cubic BN (boron nitride) in #216, (Hᵢ–V_N) defect complex, charge +1, spin 1/2, about C3v symmetry, nucleus: B with 4 N at 1.55 to 1.59 Å, 4.3 Å from the atom with the most spin, mean of 3 alike; HSE06 (remark: in a test radical the isotropic part was over 25% off the all-electron value); isotropic ¹¹B hyperfine coupling a: 6.97 MHz; axial ¹¹B hyperfine coupling b (A∥ = a + 2b): 0.96 MHz